DFT results

* amorphous SiO2 with 4.1 OH per nm², diethyl disulfide adsorbed, 1.45 nm² cell: r2SCAN+rVV10 (remark: one patch of a glass that a learned potential made; the slab has a lower form) minimum interatomic distance between S of the adsorbed molecule and H of the substrate surface 2.28 Å, Bader net charge of the adsorbate 0.09 e
* hydroxylated rutile SnO2(110), with 4.7 terminal OH and 4.7 bridging OH per nm², butanethiol adsorbed, simulation cell cross-section 1.29 nm²: r2SCAN+rVV10 (remark: sensitive to the slab's thickness) minimum interatomic distance between S of the adsorbed molecule and H of the substrate surface 2.29 Å, Bader net charge of the adsorbate 0.05 e